MgCdZnTe3 in P63mc, (10-10) surface, 11.6 Å film; GGA-PBEsol; surface energy: 0.26 J/m2
L21 AlRu₂Ti, (110) slab, 8.5 Å thin film; GGA-PBE (remark: doubtful: it includes the strain energy of another functional's geometry); surface energy: 2.28 J/m2